Computed values

| Formula | Case | Method | Remark | Result |
|---|---|---|---|---|
| bare W(110) | tetrakis(dimethylamido)hafnium adsorbed on a full inhibitor layer of aniline (bound by aniline → C6H6N* + ½ H2; 2.7 per nm²), less one molecule per cell,, 1.48 nm² cell | r2SCAN+rVV10 | - | shortest distance from the molecule's N to an inhibitor's H 2.35 Å; height of the precursor's Hf above the undisturbed layer's top heavy atom 2.6 Å; net Bader charge of the adsorbed molecule -0.05 e |
| clean TiN (100) facet | (ethylcyclopentadienyl)(pyrrolyl)ruthenium adsorbed on a full inhibitor layer of butanethiol (bound by BuSH → C4H9S* + ½ H2; 5.6 per nm²), less one molecule per cell,, simulation cell cross-section 1.78 nm² | r2SCAN+rVV10 | the reference layer relaxed to a lower form | shortest distance from the molecule's N to an inhibitor's H 2.58 Å; height of the precursor's Ru above the undisturbed layer's top heavy atom 2.8 Å; net Bader charge of the adsorbed molecule 0.01 e |